Crystal  System  Functional  Bond-breaking Rh···Cl distance [Å]  Rh-Cl Mayer bond order (breaking bond)  Bond-breaking Si···I distance [Å]  Si-I Mayer bond order (breaking bond)  Length of the forming Rh–I bond [Å]  Rh–I Mayer bond order (forming bond)
the transition state of the gas-phase ligand exchange RhCl3 + SiH2I2 → RhCl2I + SiH2ClI  singlet path  ωB97X-D3(BJ)  2.37  0.59  2.56  0.85  2.49  0.91